Ag₄MgCdGe₂Te₈ (space group P4̄, tetragonal) was studied in r2SCAN, where its incompressibility equals 42 GPa.